First-principles data

When Pb₂SSe (#25) (+0.5% strain applied along the [010] axis) is calculated with DFT (PBE), the a-axis lattice constant is 4.320 angstrom, the lattice parameter b is 6.145 angstrom, the unit-cell parameter c is 4.354 angstrom, the D_calc is 7.549 g/cc, the mean nearest-neighbour (NN) spacing is 2.979 angstrom and the min. S–1NN distance is 2.920 angstrom.